Simulation summary

When TiZn in P4/mmm is calculated with r2SCAN, the fractional change in magnetic moment per fractional change in volume is 0.88 and the modulus of hydrostatic compression is 115 GPa.
We ran r²SCAN+rVV10 on CrHfSe4 in P2/m and found that its fractional change in magnetic moment per fractional change in volume is 0.28 and its modulus of hydrostatic compression is 37.0 GPa.
When CoCuZnGa in P4mm is calculated with r2SCAN, the fractional change in magnetic moment per fractional change in volume is 2.09 and the modulus of hydrostatic compression is 141 GPa.
We ran r2SCAN on TiFeNiIr in Pmmm and found that its fractional change in magnetic moment per fractional change in volume is 1.28 and its modulus of hydrostatic compression is 210 GPa.
We ran r2SCAN on AsAuC2Mn4 in P-6m2 and found that its fractional change in magnetic moment per fractional change in volume is 1.10 and its modulus of hydrostatic compression is 165 GPa.